## Nb3S4 [P63/m], neutral S vacancy, under sulfur-rich conditions, on the 2c site at fractional coordinates 1/3, 2/3, 0.25
r2SCAN results
ΔE_f without atomic relaxation: 3.77 eV
total magnetic moment change ΔM: 0.0 μ_B

## CuAlGeS4 [I-4], Al on Ge's site
r2SCAN with HSE06 band edges results
remark: further charges may be stable
zero-phonon energy for electron capture at a centre of charge 0: 2.33 eV
Franck-Condon shift d_FC for capture of an electron by a center of charge 0: 0.21 eV
mean phonon energy ħω for electron capture at q = 0: 38 meV
Huang–Rhys factor (lower bound) for electron capture in the 0 charge state: 5.5
classical electron capture barrier ΔE_b (initial charge 0): 5.42 eV
PL peak position for radiative electron capture by the 0 charge state: 2.12 eV

## TbSF [P4/nmm], Mg incorporated on the Tb sublattice
r2SCAN with HSE06 band edges results
remark: further charges may be stable; 4f levels left out
transition level ε(0/-) measured from the VBM: 0.45 eV
transition level ε(0/-) measured down from the CBM: 1.73 eV

## Zn2NaRbP2 [P-3m1], Mg incorporated on the Na sublattice, at the chemical potential limit most favorable to the defect
r2SCAN with HSE06 band edges results
remark: further charges may be stable
E_form (E_F at midgap): 0.74 eV

## CdGaAsS [R3m], Li on Cd's site
HSE06 results
remark: further charges may be stable
transition level ε(0/-) measured from the VBM: 0.05 eV
transition level ε(0/-) measured down from the CBM: 1.34 eV

## MgZnTe2 [P-4m2], Te on Zn's site
HSE06 results
remark: further charges may be stable
transition level ε(2+/+) measured from the VBM: 0.28 eV
transition level ε(2+/+) measured down from the CBM: 2.27 eV
transition level ε(+/0) measured from the VBM: 0.61 eV
transition level ε(+/0) measured down from the CBM: 1.94 eV
transition level ε(0/2-) measured from the VBM: 1.59 eV
transition level ε(0/2-) measured down from the CBM: 0.95 eV

## Au2SrGe2 [I4/mmm], Sr vacancy diffusion, path: the easiest
r2SCAN on a learned potential's paths results
E_m: 2.02 eV

## Co5LaP3 [Cmcm], (130) facet, terminated by P (out of Co2P) over a half-occupied layer of La, 2 Co, 2 Co (out of Co2P) and 2 P
r2SCAN results
E_vac − E_F: 3.85 eV

## ZnGaInO4 [P2/m], defect pair of the In vacancy and the O vacancy, ordered alloy structure
HSE06 results
remark: the host may rearrange around v_In–v_O(+2); a lower state of v_In–v_O(+2) may be missing; the host may rearrange around v_In(0)
complex binding energy for V_{In}[0] + V_{O}[2+] -> (V_{In}-V_{O})[2+] (> 0 is attractive): 1.16 eV

## Al4BaO7 [Pmn21], (100) facet, terminated by a half-occupied layer of BaO over Al, from the bulk band edges
HSE06 results
VBM depth below vacuum: 6.83 eV

## chalcopyrite BeSiN2, N vacancy
r2SCAN with HSE06 band edges results
unpaired electron number in the q = +3 state: 0.00
unpaired electron number in the q = +2 state: 1
unpaired electron number in the q = +1 state: 0.00
unpaired electron number in the q = 0 state: 1

## cubic ZnIn2S4 [Fd-3m], In vacancy
HSE06 results
remark: further charges may be stable
transition level ε(3+/+) measured from the VBM: 0.61 eV
transition level ε(3+/+) measured down from the CBM: 1.75 eV
transition level ε(+/-) measured from the VBM: 1.36 eV
transition level ε(+/-) measured down from the CBM: 1.00 eV
transition level ε(-/3-) measured from the VBM: 1.66 eV
transition level ε(-/3-) measured down from the CBM: 0.70 eV